gaseous Mo(PMe3)2, name: bis(trimethylphosphine)molybdenum
functional: ωB97M-V//ωB97X-D3(BJ)
ground-state 2S + 1 value: 5

gaseous HfF(NH2), name: amidofluorohafnium
functional: ωB97M-V//ωB97X-D3(BJ)
remark: the spin-orbit correction may lower a closed shell slightly too much
ground-state 2S + 1 value: 1

gaseous Ir(OAc)3⁻, anion of: tris(acetato)iridium
functional: ωB97M-V//ωB97X-D3(BJ)
ground-state 2S + 1 value: 2

gaseous MoF5
functional: ωB97M-V//ωB97X-D3(BJ)
2S + 1 of the lowest-energy spin state: 2

gaseous Mo(HCOO)(OH)I2
functional: ωB97M-V//ωB97X-D3(BJ)
2S + 1 of the lowest-energy spin state: 3

gaseous [MoF4]2
functional: ωB97M-V//PBE0-D3(BJ)
remark: a ground state's spin is unsure
spin multiplicity of the lowest-energy spin state: 5

gaseous BiH2⁻, anion of: bismuth dihydride
functional: ωB97M-V//ωB97X-D3(BJ)
ground-state 2S + 1 value: 1

gaseous SeOF⁻, anion of: fluorooxoselenium
functional: ωB97M-V//ωB97X-D3(BJ)
ground-state 2S + 1 value: 1

gaseous IrF2(OH)⁻, anion of: difluoro(hydroxo)iridium
functional: ωB97M-V//ωB97X-D3(BJ)
ground-state 2S + 1 value: 2

gaseous RuHCl2, name: dichlorohydridoruthenium
functional: ωB97M-V//ωB97X-D3(BJ)
ground-state 2S + 1 value: 4

gaseous Pt(mmp)2, mmp: 1-methoxy-2-methyl-2-propoxo
functional: ωB97M-V//PBE0-D3(BJ)
spin multiplicity of the lowest-energy spin state: 1

gaseous AlMe(NHMe)⁺, cation of: methyl(methylamido)aluminium
functional: ωB97M-V//ωB97X-D3(BJ)
ground-state 2S + 1 value: 1

gaseous Co(allyl)⁻, anion of: (allyl)cobalt
functional: ωB97M-V//ωB97X-D3(BJ)
remark: a ground state's spin is unsure
ground-state 2S + 1 value: 4

gaseous ZrFCl2⁻, anion of: dichlorofluorozirconium
functional: ωB97M-V//ωB97X-D3(BJ)
remark: a ground state's spin is unsure
ground-state 2S + 1 value: 1

gaseous NbO(NH2), name: amidooxoniobium
functional: ωB97M-V//ωB97X-D3(BJ)
ground-state 2S + 1 value: 3

gaseous Mo(C6H6)(CO), name: (benzene)(carbonyl)molybdenum
functional: ωB97M-V//ωB97X-D3(BJ)
ground-state 2S + 1 value: 1

gaseous Mo(OtBu)4
functional: ωB97M-V//PBE0-D3(BJ)
remark: a ground state's spin is unsure
spin multiplicity of the lowest-energy spin state: 1

gaseous MoF5⁻, anion of: molybdenum pentafluoride
functional: ωB97M-V//ωB97X-D3(BJ)
ground-state 2S + 1 value: 3

gaseous SnHBr2⁺, cation of: dibromohydridotin
functional: ωB97M-V//ωB97X-D3(BJ)
ground-state 2S + 1 value: 1

gaseous Zn(allyl)⁺, cation of: (allyl)zinc
functional: ωB97M-V//ωB97X-D3(BJ)
ground-state 2S + 1 value: 1

gaseous Rh(NH2)2⁻, anion of: diamidorhodium
functional: ωB97M-V//ωB97X-D3(BJ)
remark: a ground state's spin is unsure
ground-state 2S + 1 value: 3

gaseous SnEtCl2⁺, cation of: dichloro(ethyl)tin
functional: ωB97M-V//ωB97X-D3(BJ)
ground-state 2S + 1 value: 1

gaseous TaMe2⁻, anion of: dimethyltantalum
functional: ωB97M-V//ωB97X-D3(BJ)
remark: a ground state's spin is unsure
ground-state 2S + 1 value: 3

gaseous FeCl(CO), name: carbonylchloroiron
functional: ωB97M-V//ωB97X-D3(BJ)
ground-state 2S + 1 value: 4